Simulation summary

According to PET-OMAD-S (machine-learned potential), Ba4Se3Te (I4/mmm) has a C44 of 11.94 GPa, a Hill-averaged Poisson ratio of 0.274, a polycrystalline longitudinal sound velocity of 3.456 km s⁻¹, a transverse elastic wave velocity in the polycrystal of 1.928 km s⁻¹ and a Debye temperature (elastic) of 191.7 K.

At the DFT-HSE06 level, the (100) surface of HfZrN2O (I4mm) (6.0 Å film) shows a theoretical direct gap E_g,dir of 3.653 eV.

According to DFT-HSE06, the (11-20) CoIr surface (P-6m2) (7.9 Å film) has a work function Φ of 4.4 eV.

At the DFT-PBEsol level, AlRuCrHf (F-43m) shows a theoretical E_gap of 0.0 eV.

According to HSEsol, the (110) facet of AlNbO4 (aluminum niobate) (C2/c) (8.6 Å film) (remark: doubtful: it includes the strain energy of another functional's geometry) has an E_surf of 1.7 J/m2.

According to DFT-PBEsol, a substitutional Pb impurity at the Al site (next to 12 Ag) in Al3Ag7 (P-1) (1 in 9) has a substitutional energy of 1.0 eV.

According to DFT-r2SCAN, the (100) surface of RbKBi2O4 (C2) (13.1 Å film) has an E_vac − E_VBM of 5.2 eV.

According to DFT-HSE06, the (100) In5Co surface (I4/mcm) (10.4 Å film) (remark: doubtful: it includes the strain energy of another functional's geometry) has an E_surf of 0.6 J/m2.